Calculations on quartz (silicon dioxide) (space group P3_221, no. 154) (uniaxial strain ε = +3% along [1-100]) with DFT (r2SCAN) yield a minimum optical phonon frequency ω_min at the Γ point (imaginary modes negative) of 115.1 cm^-1.